Compound  Symmetry  System  Method  Remark  Highest phonon wavenumber at q = 0 (without LO–TO splitting) [cm^-1]
ScAlSb2S6  R3m  -  HSE06+D3(BJ)  without LO-TO splitting  398
NaMgBiO4  I-4  at 20 GPa  HSE06  without LO-TO splitting  694
Ag7Sn  Fm-3m  biaxially strained by +1% in the (111) plane  SevenNet-0 (machine-learned potential)  without LO-TO splitting  150
Sr3Bi2Se4Te2  R-3m  -  HSE06+D3(BJ)  without LO-TO splitting  205
Pt4Au  C2/m  -  EAM (force field)  without LO-TO splitting  155
RbKPtC2  P3m1  -  PET-MAD-S 1.6 (machine-learned potential)  without LO-TO splitting  1782
Ba2N2Br  C2/c  -  PBEsol  without LO-TO splitting  1311
ordered TiSe1.25Te0.75  P3m1  -  r²SCAN+rVV10  without LO-TO splitting  311
LuCoIrGe2  I-4m2  -  r²SCAN  without LO-TO splitting  303
Zr5Ru  Cmmm  in the Nb5Ru lattice  HSE06  without LO-TO splitting  272
PtPd5  Cmmm  -  HSE06  without LO-TO splitting  221
IrAuCu2  R3m  in the NiAuCu2 lattice  r²SCAN  without LO-TO splitting  300